[harmonic transition-state theory on rev-vdW-DF2] reaction Rh(EtCp)(chd)* + H* → Rh(chd)* + EtCpH* on Rh(211) precovered with 11.2 H per nm², 1.78 nm² cell, EtCpH: 1-ethylcyclopentadiene, chd: 1,3-cyclohexadiene (remark: this method missed its lab check on clean surfaces' barriers; an earlier saddle may be higher; may be too fast, as any rise to the separated fragments isn't counted): log10 of the forward rate constant in s⁻¹ (200 °C, per site at unit coverages) = 6.2, log10 of the forward rate constant in s⁻¹ (300 °C, per site at unit coverages) = 7.6, log10 of the forward rate constant in s⁻¹ (400 °C, per site at unit coverages) = 8.6
[harmonic transition-state theory on rev-vdW-DF2] the reaction Ni(tmeda)Cl2* + Si* → Ni(tmeda)Cl* + SiCl* on Ni(111), tmeda: tetramethylethylenediamine (remark: this method missed its lab check on barriers; the path may rise further; only an estimate, as no saddle converged): log10 of the forward rate constant in s⁻¹ (200 °C, per site at unit coverages) = 13.0, log10 of the forward rate constant in s⁻¹ (300 °C, per site at unit coverages) = 13.1, log10 of the forward rate constant in s⁻¹ (400 °C, per site at unit coverages) = 13.1, log10 of the backward rate constant in s⁻¹ (300 °C, per site at unit coverages) = 3.1
[harmonic transition-state theory on optB88-vdW//rev-vdW-DF2] reaction Pt(CH3)2(cod)* → Pt(CH3)(cod)* + CH3* on Pt(111), cod: 1,5-cyclooctadiene (remark: the same calculation in rev-vdW-DF2 missed its lab check on barriers; it probably has a faster way to split): log10 of the forward rate constant in s⁻¹ (200 °C) = 7.1, log10 of the forward rate constant in s⁻¹ (300 °C) = 8.2, log10 of the forward rate constant in s⁻¹ (400 °C) = 9.0, log10 of the backward rate constant in s⁻¹ (300 °C, per site at unit coverages) = 1.9, log10 of the reaction probability per collision from the gas (300 °C) = 0.0
[harmonic transition-state theory on rev-vdW-DF2] the reaction Si3H8* → SiH3SiH2* + SiH3* on Si-terminated tetragonal MoSi2(112) precovered with 5.6 I per nm², 1.24 nm² cell (remark: this method missed its lab check on clean surfaces' barriers; the surface itself rearranges; the barrier may be far too high, as the path may not begin at the reactant's lowest pose; the layer rearranges into a higher form than its reference, and a lower one may exist; the search may have missed a lower arrangement of the layer; only an estimate, as no saddle converged): log10 of the forward rate constant in s⁻¹ (200 °C) = -15.8, log10 of the forward rate constant in s⁻¹ (300 °C) = -11.2, log10 of the forward rate constant in s⁻¹ (400 °C) = -8.0